Calculated properties

| Formula | Symmetry | Case | Method | Remark | net magnetization [μB/atom] |
|---|---|---|---|---|---|
| FeCoAl4O8 | F-43m, No. 216 | on the lattice of CdCoAl4O8 | LDA+U | - | 0.50 |
| D019 WCo3 | - | - | HSEsol | - | 0.62 |
| Mn4C | Pm-3m, No. 221 | on the lattice of Mn4N | GGA-PBEsol | doubtful | 0.06 |
| Fe2P2O7 | C2/m, No. 12 | - | r²SCAN | - | 0.73 |